Computed values

* amorphous HfO2 with 6.7 OH per nm², reaction O-H* + GeCl4 → O-GeCl3* + HCl, 1.19 nm² cell: r²SCAN+rVV10 (remark: not checked against measurements; one patch of a glass that a learned potential made) reaction energy (from the separated reactants to the adsorbed products) -0.89 eV, reaction energy (from the separated reactants to the separated products) -0.52 eV, desorption energy of the gaseous product 0.37 eV